Computed values

| Crystal | Space group | Method | Density [g/cm³] | Cohesive energy [eV/atom] |
|---|---|---|---|---|
| H5Mg2NaOs | Cmc2_1 | r²SCAN | 3.67 | 2.97 |
| NaLi2LaBi2 | P-3m1 | r²SCAN | 6.31 | 2.99 |